DFT results

GW (G₀W₀@PBE) gives monoclinic H2Li2OS (space group Pm) a theoretical minimum direct band gap of 5.896 eV. GLLB-SC gives chalcopyrite AgGaS2 a theoretical minimum direct band gap of 2.305 eV. Experimentally, it has a band gap of 2.67 eV.